| formula | system | method | remark | E$_{vert}$(+2 → +1) − E$_{V}$ in 4H-SiC [eV] | ionic relaxation energy in charge state +1 after a vertical transition from charge state +2 [eV] | E$_{vert}$(+1 → +2) − E$_{V}$ in 4H-SiC [eV] | ionic relaxation energy in charge state +2 after a vertical transition from charge state +1 [eV] | ΔQ (+2/+1) [amu^½ Å] |
|---|---|---|---|---|---|---|---|---|
| Si on C's site near the interface of SiO2 on 4H-SiC(11-20) | 0.5 Å into the 4H-SiC from interface 1, at a site bonded to 4 Si | HSE | one site in one model; a metastable level; includes a wider rearrangement of the stack; involves a charge that breaks a bond of the interface's own; this method missed its lab check; includes rebonding | 1.82 | 0.93 | -0.12 | 1.00 | 14.0 |